First-principles data

Within ensemble Monte Carlo (on r2SCAN's valleys corrected by HSE06), Si (bands: hse06, direction: fastest, kelvin: 300, field: 100, length: 50) is found to have a peak electron drift velocity of 1.07 10⁷ cm/s, a field strength at which the electron drift velocity rises to 90% of its maximum of 23 kV/cm, a relative decrease in electron velocity between the peak-velocity field and twice that field of 5 %, a v_drift (electrons, F = 100 kV/cm) of 1.04 10⁷ cm/s, an electron ⟨E⟩ at 100 kV/cm of 0.440 eV and an average electron velocity over the first 50 nm at 100 kV/cm of 1.74 10⁷ cm/s. Within r2SCAN (on a learned potential's structures, which DFT didn't relax again where its forces were small, with any size correction from that potential's own relaxations), GdV2O4 (I41/amd) is found to have an E_m (Cu_i, lowest-barrier path) of 0.354 eV. The (001) surface plane of LiTi2Ir3 (P4/mmm, No. 123) was studied in the study of adsorption in HSE06 (starting from r2SCAN's structures) (remark: on one of two sides that nearly tie), where its H adsorption energy (HSE06) equals -1.146 eV. The (01-12) surface plane of In2(CN2)3 (R-3c, No. 167) was studied in band alignment in G0W0 (on r2SCAN's bands), where its IP (G0W0, most stable surface) equals 7.96 eV and its EA (G0W0, most stable surface) equals 3.69 eV. Within DFT (r2SCAN), Sc4Ir3Zn (I4/mmm, No. 139) is found to have a magnetization M of 0.00 μ_B/atom. Neutral Va(Cu) in Sc4CuS2 (P63/mmc, No. 194) (Cu-rich limit) was studied in DFT (r2SCAN), where its E_f equals 0.54 eV. Within r2SCAN+U, Cu2Mn3O8 (C2/m, No. 12) is found to have a bulk modulus B_0 of 159 GPa. Within r2SCAN+rVV10, the (114) surface plane of Tl2MnCl4 (I4/mmm, No. 139) is found to have a γ_surf of 0.34 J m⁻². The (111) surface plane of Ti2Si (I4/mcm, No. 140) was studied in DFT (PBEsol), where its γ_surf equals 2.53 J m⁻². Ca7Ag16CuSe16 (Cm) was studied in HSEsol, where its cell volume per atom equals 22.3 Å³/atom. Within r2SCAN+rVV10, Ba5In2O2 (Amm2, No. 38) (without spin polarization) is found to have a formation energy of -1.42 eV atom⁻¹. The (11-20) surface plane of Fe2Co2Ge (R-3m, No. 166) was studied in DFT (r2SCAN), where its γ_surf equals 2.12 J m⁻². Ti3SnO8 (Cmmm, No. 65) was studied in DFT (r2SCAN), where its cell volume per atom equals 10.8 Å³/atom. Within r2SCAN+rVV10, the (102) surface of Sr3CuAu2 (Pnma) is found to have a γ_surf of 0.67 J m⁻². Within TDDFT on the F centre (PBE0, in an embedded cluster), Cs2MgF4 (I4/mmm, No. 139) is found to have a TDDFT ⟨E_abs⟩ of the F center of 2.93 eV, a TDDFT transition energy of the lowest F-center sub-band of 2.84 eV and a splitting of the F-center band components at the TD-DFT level of 0.14 eV. Neutral Va(O) in MgGaO(BO3) (Pnma, No. 62) (O-rich limit) was studied in DFT (r2SCAN), where its E_f equals 5.68 eV. Within hybrid DFT (HSE06), CuHg2BS4 (I-4) is found to have a calculated band gap of 1.25 eV. Within HSEsol, Mg8Cd15SnSe16S8 (P1, No. 1) is found to have a cell volume per atom of 26.2 Å³/atom. Within DFT (r2SCAN), Ta3Se4 (P63/m, No. 176) (face: (1 1 0)) is found to have a (110) surface energy (lowest-energy termination) of 0.18 J m⁻² and a WF of the (110) termination with the lowest surface energy of 4.78 eV. Within r2SCAN+rVV10, AgCuMgSnTe4 (I-4) is found to have a shear modulus of elasticity of 16 GPa and an E of 43 GPa. Within DFT (r2SCAN), La3MgN (Pm-3m, No. 221) is found to have a formation energy of -0.71 eV atom⁻¹. The (001) surface plane of Ba16Zr12Ti3SiO48 (I4mm, No. 107) was studied in DFT (r2SCAN) (remark: may be polar), where its γ_surf equals 1.15 J m⁻². Y3Zn8 (Immm) was studied in DFT (r2SCAN), where its formation energy equals -0.40 eV atom⁻¹. YAl2N3 (Cmc21, No. 36) was studied in DFT (r2SCAN), where its bulk modulus B_0 equals 176 GPa. AgHg2InSe4 (I-4) was studied in r2SCAN+rVV10, where its formation energy equals -0.36 eV atom⁻¹. Within r2SCAN+rVV10, Mg2Sn2As3P (C2, No. 5) is found to have a shear modulus of elasticity of 26 GPa and an E of 67 GPa. Within DFT (r2SCAN), Fe3PdAs8 (P2/m, No. 10) is found to have a magnetization M of 0.01 μ_B/atom. Zr2In3 (P4/m, No. 83) was studied in DFT (r2SCAN), where its calculated band gap equals 0.00 eV. Within r2SCAN, by a search for non-collinear orders, Sc2Mn3Ir (C2/m, No. 12) is found to have a total magnetization from a noncollinear calculation of 2.31 μB per formula unit. The (01-2) surface plane of AgNb8Mo3O30(O2) (P1, No. 1) was studied in DFT (r2SCAN) (remark: may be polar), where its γ_surf equals 0.42 J m⁻². CsSr2Nb3O10 (P4/mmm) was studied in hybrid DFT (HSE06), where its calculated min. direct gap equals 3.35 eV. Within DFT (PBEsol), the (10-11) surface plane of ZrTi3 (P63/mmc, No. 194) is found to have a γ_surf of 2.07 J m⁻².